DFT results

When NiSi on CdS(000-1) is calculated with r2SCAN with HSE06 band edges (remark: this method failed a lab check: a barrier's change between two contacts on one III–V crystal; this method failed a lab check: a barrier's change between two nitrides or other such compounds on Si or Ge), the n-type Schottky barrier is 0.59 eV and the p-type Schottky barrier is 1.58 eV. We ran r2SCAN+rVV10 with HSE06 band edges on R-3m Pt3Te4(0001) on Cmce Ba2PdF6(111) (remark: this method failed a lab check: a barrier's change between two metals on one substrate) and found that its n-type Schottky barrier is 2.44 eV and its p-type Schottky barrier is 1.58 eV.